Crystal, Space group, System, Method, Remark, Result
Ti2InN, P63/mmc, -, r2SCAN meta-GGA, -, net spin moment 0.0 μB per atom
LiHf(CN2)N, R-3m, -, r2SCAN meta-GGA, -, net spin moment 0.0 μB per atom
KTiO2, R-3m, -, GGA-PBE, -, formation energy -2.3 eV/atom
MoS2 monolayer with 1 Mo removed and 2 O and 1 H added (configuration 202725), -, -, r2SCAN meta-GGA, -, E_rel (start = 0) -4.50 eV
Ba2AuO2Br, Immm, -, r²SCAN+rVV10, -, net spin moment 0.0 μB per atom
"GaSe with 10^16.55 zinc dopant atoms per cubic centimetre, synthesized at 900 °C with the anion share set to 1", -, -, VASP (PBEsol with hybrid band edges), -, log10 of the p-type carrier density in 1/cm³ 14.38; supersaturation of the dopant -0.559 eV
ScCI, C2/m, -, r²SCAN+rVV10, -, D_calc 4.74 g/cm³; formation energy with respect to competing phases 43 meV per atom; atomization energy per atom 5.38 eV/atom; N(EF) 0.37 per eV per atom
BaLa2MgO5, I4/mcm, compare: mixture, DFT-LDA, -, LDA equilibrium volume 14.64 Å³ per atom; E_form calculated within the LDA -3.357 eV/atom
TaReO6, C2/m, -, r²SCAN+rVV10, -, average volume per atom 13 Å³ per atom
Rh3Si2Te4, P21/c, -, r²SCAN+rVV10, -, average volume per atom 20 Å³ per atom
Be3Ga7AlI16, P1, -, r²SCAN+rVV10, -, calculated min. direct gap 2.67 eV
"Si: silicon with 1 B and 2 Zn added, and 1 Si removed, in charge state +1, structure f7c125", -, -, r2SCAN meta-GGA, -, E_rel (start = 0) -0.51 eV
Ta4SiSb2, I4/mcm, -, r2SCAN meta-GGA, -, formation energy -0.4 eV/atom
"3C-SiC(111) (C face, coverage θ_CN = θ_H = θ_SiH3 = 1/3, strain +2.6%)", -, -, GGA-PBEsol, counted from the hydrogen-terminated face, induced surface stress -0.719 N/m
+1% strained Au/Ir(111), -, -, RPBE, -, d-band center εd -3.69 eV; energy of the most favorable exchange with the second layer 1.53 eV; dissolution potential U_diss 1.60 V
Mn4CoSb4, Pmm2, -, r2SCAN meta-GGA, -, formation energy -0.2 eV/atom
Zn4In3Al5Se16, P-4, -, r²SCAN+rVV10, -, D_calc 4.75 g/cm³; formation energy with respect to competing phases 2 meV per atom; atomization energy per atom 3.62 eV/atom
"boron-doped silicon with a dopant concentration of 10^19.88 cm⁻³, grown at 900 °C under a hydrogen partial pressure of 10^−2.5 bar and subsequently annealed at 400 °C", -, -, "HSE (25% exact exchange in Si, 33% in Ge) defect energies in mass action", -, log10 of the p-type carrier density in 1/cm³ 19.88; supersaturation of the dopant 0.394 eV
zircon-type scandium orthovanadate, I41/amd, -, r2SCAN meta-GGA, -, formation energy -3.1 eV/atom
"HF + O=C(O)C(F)F (260 °C, 10000 Pa)", -, -, B3LYP-D3(BJ) saddle energies with OrbMol vibrations in Eyring rates, "the pressure is the additive's, beside 1,000 Pa of HF", share of the nitride etch rate (ER) from the helper molecule 0.93; log10 of the nitride etch rate in nm/min -1.65; log₁₀ of the selectivity S for nitride 3.83
Y2MgSe4, Fd-3m, -, r2SCAN meta-GGA, -, average volume per atom 28 Å³ per atom
K7AgSc8Cl16F16(010) surface, Fmm2, -, r2SCAN meta-GGA, -, surface energy 0.4 J/m^2
Ga4As2Se3, Imm2, -, r²SCAN+rVV10, -, D_calc 5.15 g/cm³; formation energy with respect to competing phases 8 meV per atom; atomization energy per atom 3.50 eV/atom
CaAcNi4(110) surface, F-43m, non-spin-polarized, r2SCAN meta-GGA, -, WF 2.4 eV